First-principles data

Within the study of adsorption in BEEF-vdW (on RPBE's structures), the (11-20) surface of Pt6AlSn5 (space group P-62m) (slab: large) is found to have a standard deviation σ_BEEF of the binding energy of adsorbed CO of 0.14 eV.
A (0001) slab of titanium phosphide (Ti8P9) (space group P-3m1) (slab: large) was studied in the study of adsorption in BEEF-vdW (on RPBE's structures), where its standard deviation σ_BEEF of the binding energy of adsorbed CO equals 0.17 eV.
A (110) slab of titanium phosphide (TiP2) (space group I4/mcm) (slab: large) was studied in the study of adsorption in BEEF-vdW (on RPBE's structures), where its standard deviation σ_BEEF of the binding energy of adsorbed CO equals 0.15 eV.